DFT results

crystal & case & functional & remark & lower bound on the transition state's imaginary frequency [cm-1] \\
\hline
clean anatase TiO$_{2}$ (101) surface & reaction Si2Cl6 → SiCl3* + SiCl3* (dissociative adsorption; SiCl3 = trichlorosilyl), simulation cell of area 1.16 nm² & r²SCAN+rVV10 & so low a frequency is only rough & 187 \\
α-cristobalite SiO$_{2}$(101) surface with 4.9 single silanol groups/nm² & reaction Zn-O-H* + TiCl4 → Zn-O-TiCl3* + HCl (next cycle's ligand exchange; following O-H* + ZnMe2 → O-ZnMe* + CH4 and then O-ZnMe* + H2O → O-Zn(OH)* + CH4; the grafted Zn is bonded to one O and one OH of the surface), simulation cell of area 1.63 nm² & r²SCAN+rVV10 & other bonds change too; so low a frequency is only rough & 54 \\
β-Si$_{3}$N$_{4}$(0001) surface with 6.0 NH$_{2}$/nm² and 6.0 NH/nm² & reaction N-SiH2Me* + NH3 → N-SiHMe(NH2)* + H2 (co-reactant's ligand exchange; following N-H* + SiH3Me → N-SiH2Me* + H2; the grafted Si is bonded to one NH of the surface), simulation cell of area 1.50 nm² & r²SCAN+rVV10 & so low a frequency is only rough & 108 \\
amorphous Ta2O5 with 4.7 OH per nm² & reaction O-Ta(NMe2)4* + H2O → O-Ta(NMe2)3(OH)* + HNMe2 (co-reactant's ligand exchange; following O-H* + Ta(NMe2)5 → O-Ta(NMe2)4* + HNMe2; the grafted Ta is bonded to one O and one OH of the surface), 1.27 nm² cell & r²SCAN+rVV10 & one patch of a glass that a learned potential made & 199 \\